Si(100)-(2×1):F with one F per dimer Si atom, one impact of a neutral 25 eV F atom, incident along the surface normal, on a trajectory passing 1.31 Å from the Si atom 2.5 Å below the top and 0.63 Å from the Si atom 3.9 Å below the top, substrate at 0 K | r2SCAN molecular dynamics (remark: one trajectory, not a mean) | minimum projectile–F separation during the impact: 2.10 Å | minimum projectile–Si separation during the impact: 1.12 Å | largest kinetic energy acquired by a recoiling Si atom of the target: 21.93 eV | largest kinetic energy acquired by a recoiling F atom of the target: 0.25 eV